Within r²SCAN+rVV10 on rescaled r²SCAN geometries, the point defect Cᵢ in Ti₂AlN (space group P6₃/mmc) (host N forced off its site and replaced there by C, exposed to 1 bar CH₄ + 1 bar H₂, compound formation suppressed) (remark: not checked against measurements; the lowest interstitial has a host atom off its site, which may take a high barrier to reach; in the undisturbed crystal it would dissolve less, bind to vacancies more strongly and perhaps move faster) is found to have a base-10 logarithm of the solid solubility of carbon at 100 °C in atoms per matrix atom of -11.0 and a base-10 logarithm of the solid solubility of carbon at 400 °C in atoms per matrix atom of -3.7.
Within DFT (r2SCAN), interstitial C in Ta4N3 (space group I4/mmm) (under 1 bar each of CH4 and H2, if no compound forms) (remark: not checked against measurements) is found to have a base-10 logarithm of the solid solubility of carbon at 100 °C in atoms per matrix atom of -3.2.